Q: What does HSE06 give for the V_O–Mg_Hf center in orthorhombic HfO2 (Pca2_1, #29) (charge +1, spin 1/2, on the O site with 3 Hf at a mean 2.10 Å, about C1 symmetry, nucleus: Hf with 7 O at 2.04 to 2.24 Å, 2.24 Å from the atom with the most spin) (remark: this charge is never the stable one; the electron may be partly the host's own; the isotropic part lacks core polarization)?
A: The principal ¹⁷⁷Hf hyperfine value (smallest in size) is -14.5 MHz, the principal ¹⁷⁷Hf hyperfine value (middle in size) is -15.6 MHz and the principal ¹⁷⁷Hf hyperfine value (largest in size) is -16.9 MHz.

Q: What does HSE06 give for the point defect Y_Hf in hafnon (HfSiO4) (charge 0, spin 1/2, about C1 symmetry, nucleus: Hf with 8 O at 2.04 to 2.29 Å, 2.11 Å from the atom with the most spin) (remark: the defect's images may have set the spin's place; the isotropic part lacks core polarization)?
A: The principal ¹⁷⁷Hf hyperfine value (smallest in size) is -17.1 MHz, the principal ¹⁷⁷Hf hyperfine value (middle in size) is -17.8 MHz and the principal ¹⁷⁷Hf hyperfine value (largest in size) is -19.5 MHz.

Q: What does HSE06 give for the N_O–Ga_Hf center in HfZrO4 (Pc, #7) (polar orthorhombic phase, Hf and Zr in alternate (001) planes, charge +3, spin 1/2, on the O site with 1 Hf and 2 Zr at a mean 2.11 Å, about C1 symmetry, nucleus: Hf with 7 O at 2.09 to 2.27 Å, 2.98 Å from the atom with the most spin) (remark: the isotropic part lacks core polarization)?
A: The principal ¹⁷⁷Hf hyperfine value (smallest in size) is 18.1 MHz, the principal ¹⁷⁷Hf hyperfine value (middle in size) is 18.2 MHz and the principal ¹⁷⁷Hf hyperfine value (largest in size) is 23.6 MHz.